Computed values

Within r2SCAN ΔSCF, the Ti-N pair (Ti_Hf–N_O) in hafnon (HfSiO₄) (charge -1, atom: Hf with 7 O at 2.10 to 2.30 Å and 1 N at 2.25 Å, 2.2 Å from the defect) (remark: such values missed their lab check, which had only other elements; the frozen core may make Hf's shifts 10 to 20% too large) is found to have a core-level Hf 4f binding-energy shift (relative to the perfect crystal) of -0.61 eV, an initial-state part of the Hf 4f shift (relative to the perfect crystal) of -0.50 eV and a final-state (screening) part of the Hf 4f shift (relative to the perfect crystal) of -0.11 eV.